Q: What does r2SCAN+SOC give for Hf2Mn3Si in P63/mmc?
A: The local orbital moment on Hf for spin quantisation along the c axis is -0.035 μB, the local orbital moment on Mn for spin quantisation along the c axis is -0.011 μB, the Hf orbital magnetic moment (spin quantization axis along b) is -0.035 μB and the Mn orbital magnetic moment (spin quantization axis along b) is -0.002 μB.

Q: What does r2SCAN+rVV10 give for Au (111) deposited on C (0001) (graphite type) (remark: this method failed its lab check)?
A: The work of separation W_sep is 0.52 J m⁻² and the adhesion work (no more than twice the surface energy of the metal) is 0.52 J m⁻².
Experimentally, Au on C (diamond) has a work of adhesion of 0.12 J/m² (liquid metal, contact angle).

Task: estimate the DFT-r2SCAN result for the 197Au Mössbauer spectrum of TiAuGa2 in No. 63.
Answer: quadrupole splitting ΔEQ of Au -1.35 mm/s, principal component of the electric field gradient at the gold site -12.5 ×10²¹ V/m² and (Vxx − Vyy)/Vzz at the Au site 0.29

Q: What does r2SCAN0 give for AlB2-type TiB2 in No. 191?
A: The formation energy is -1.16 eV per atom.
When it is measured, the formation enthalpy is -324.1 kJ/mol (hexagonal).

Q: What does r2SCAN+U give for LaVO3 in No. 14?
A: The elastic tensor component C44 is 97.4 GPa, the elastic tensor component C55 is 90.6 GPa, the elastic tensor component C66 is 85.6 GPa, the elastic tensor component C15 is 6.6 GPa, the elastic tensor component C25 is -5.2 GPa and the elastic tensor component C35 is 2.7 GPa.

Task: estimate the HSE06+SOC result for holes in W3MoS8 in No. 187.
Answer: largest ratio of power factor to scattering time at 300 K 4.7 ×10¹⁰ W/(m K² s), largest ratio of power factor to scattering time at 600 K 14 ×10¹⁰ W/(m K² s) and largest ratio of power factor to scattering time at 900 K 25 ×10¹⁰ W/(m K² s)

Task: estimate the DFT-r2SCAN result for Tl2HgF4 in No. 65.
Answer: principal component of the electric field gradient at the mercury site 16.0 ×10²¹ V/m², (Vxx − Vyy)/Vzz at the Hg site 0.31, magnitude of e²qQ/h at the Hg site 150 MHz and highest Hg NQR frequency 76.2 MHz

Task: estimate the r2SCAN+rVV10 result for Hg2NbCl5 in No. 107.
Answer: principal component of the electric field gradient at the mercury site -31.5 ×10²¹ V/m², (Vxx − Vyy)/Vzz at the Hg site 0.31, magnitude of e²qQ/h at the Hg site 295 MHz and highest Hg NQR frequency 150 MHz

Task: estimate the r2SCAN with HSE06 band edges result for Nb on V's site in V2O3(SeO4)2 in C2/c (in equilibrium with the phases into which the crystal would decompose).
Answer: defect formation energy E^f for a mid-gap Fermi level 0.30 eV

Task: estimate the DFT-r2SCAN result for La2Pd4PtGe3 in No. 115.
Answer: principal component of the electric field gradient at the platinum site 5.75 ×10²¹ V/m² and (Vxx − Vyy)/Vzz at the Pt site 0.00

Q: What does DFT-r2SCAN give for AuSiP in No. 160?
A: The principal component of the electric field gradient at the gold site is -61.3 ×10²¹ V/m², the (Vxx − Vyy)/Vzz at the Au site is 0.00, the magnitude of e²qQ/h at the Au site is 811 MHz and the highest Au NQR frequency is 405 MHz.

Task: estimate the r2SCAN+SOC result for holes in Ba3MoO6 in No. 14 (remark: The holes are so heavy that they may hop rather than move in bands, which the calculation assumes).
Answer: largest ratio of power factor to scattering time at 600 K 15 ×10¹⁰ W/(m K² s)